Simulation summary

cadmium antimonide (Pbca) by DFT-LDA => unit-cell edge length a 6.388 Å, lattice constant b 8.158 Å, unit cell dimension c 8.469 Å, ρ_calc 7.049 g/cm3, average nearest-neighbor distance ⟨d_NN⟩ 2.773 Å, minimum interatomic distance 2.773 Å; vs experiment: a = 6.47 Å (300 K, on the paper's own axes), density = 6.92 g/cm³ (300 K)
gold(I) bromide (P4_2/ncm) by PBE+D3(BJ) => computed band-gap energy 1.52 eV
In6As5Sb (Pm), point defect Sb(i)^{0}, 24-atom cell, from the pure elements by BLYP+D3 (remark: doubtful: it includes the strain energy of another functional's geometry) => E_form 3.77 eV
Te2GeO6 (P2_1/c), (010) slab, 10.3 Å film by GGA-PBEsol => electron affinity χ 4.27 eV
Fe4Pt4Ni3Pd (P1) by EAM (force field) => transverse acoustic velocity v_T in polycrystalline form 1.856 km/s, elastic Debye temperature θ_D 269.3 K
SnPtS4 (P2/m) by PBE+D3(BJ) => volume 20.0 A^3/atom
NbVO5 (Cm), (010) surface, 3.7 Å film by RPBE => electron affinity χ 4.20 eV
4H-Au (P63/mmc), (0001) surface, 16.7 Å film by rSCAN (remark: doubtful: it includes the strain energy of another functional's geometry) => specific surface energy 0.77 J/m2; vs experiment: Au (Fm-3m): mean surface energy = 1.41 J/m² (at melting point, in vacuum, zero creep)
Mg3Zn2O5 (Immm) by GGA-PBEsol => formation energy -2.21 eV/atom
Bi2Sb2Se3Te3 (Cm) by PET-OMAD-S+D3(BJ) (machine-learned potential) => formation energy -0.24 eV/atom
Hf4Sn12PS31 (R3m) by r²SCAN => largest single-site spin moment (m_max) 0.396 μ_B
delafossite PdCoO2 by GGA-PBEsol (remark: doubtful: it includes the strain energy of another functional's geometry) => formation energy -0.94 eV/atom
Ba3Al2Si2 (Immm), (100) slab, 8.5 Å film by r2SCAN+rVV10 => N(E) within ~0.2 eV of E_F 0.790 states/eV per atom
CuPt-ordered Ga2AsSb (R3m), (11-20) surface, 4.2 Å film by GGA-PBE (remark: doubtful: it includes the strain energy of another functional's geometry) => specific surface energy 0.37 J/m2
NbSiC2 (R3m), (11-20) slab, 8.0 Å film by GGA-PBE => specific surface energy 1.70 J/m2
Mo2Se3Te (P3m1), point defect V(Se)^{0} (site 3 of 3), 24-atom cell by PBE+D3(BJ) => mean outward displacement of first-shell atoms from the defect site -0.036 Å, displacement d_max of the most displaced host atom 0.046 Å
Zr2CN (R-3m) by PET-OMAD-S (machine-learned potential) => volume 12.3 A^3/atom
MgPb2Br6 (P-31m) by GGA-PBE => conduction-band effective mass 0.36 m_e
KO3Br (R3m), (11-20) slab, 12.1 Å film by vdW-DF-cx (remark: doubtful: it includes the strain energy of another functional's geometry) => specific surface energy 0.26 J/m2
maslovite (PtBiTe) by DFT-LDA => N(E) within ~0.4 eV of E_F 0.458 states/eV per atom
lithium nitride hydride (I4_1/a), (001) slab, 12.3 Å film by GGA-PBEsol => specific surface energy 0.88 J/m2
Bi3SbS2Te4 (Cm), (010) slab, 4.2 Å film by DFT-LDA => specific surface energy 0.36 J/m2
Ag2As2S3Te2Se (Cm) by PET-OMat-S (machine-learned potential) => formation energy 0.02 eV/atom
scheelite-type LuVO4 (I41/a), (001) surface, 5.5 Å film by vdW-DF2 => ionization potential 7.66 eV
hexagonal GaTe (P63/mmc), sheet, 2 layers by PBEsol+D3(BJ) => electron affinity χ 3.87 eV
IrPtSi2 (Pmn2_1), (100) slab, 3.5 Å film by GGA-PBEsol => specific surface energy 1.69 J/m2
Ag4AlGa3O8 (R-3m) by LAK (remark: doubtful: it includes the strain energy of another functional's geometry) => mixing enthalpy with respect to R-3m AgGaO2 and R-3m AgAlO2 5.376 meV per atom
TaW3S7Se (P3m1), point defect S(W)^{0} (site 1 of 3), 36-atom cell, from the pure elements by PBE+D3(BJ) => E_form 5.37 eV
PdAu (R-3m) by GGA-PBE => unit-cell edge length a 2.874 Å, unit cell dimension c 13.91 Å, ρ_calc 15.19 g/cm3, average nearest-neighbor distance ⟨d_NN⟩ 2.851 Å, minimum interatomic distance 2.851 Å
TaVO5 (P2_1/m), (010) slab, 7.5 Å film by HSEsol => electron affinity χ 4.62 eV
gallium selenide, point defect V(Ga)^{0} in a sheet, 32-atom cell by HSE (remark: doubtful) => ionization potential 5.96 eV
Mg3CdO4 (P-43m) by PBE+D3(BJ) => harmonic average of the effective mass of holes over crystal directions 1.488 m_e, Voigt–Reuss–Hill shear modulus 36.63 GPa, Hill-averaged Young's modulus 99.40 GPa, maximum phonon frequency at Γ (simulation cell) 525.0 1/cm, mixing enthalpy with respect to F-43m CdO and F-43m MgO 7.805 meV per atom, Poisson's ratio (Voigt–Reuss–Hill average) 0.357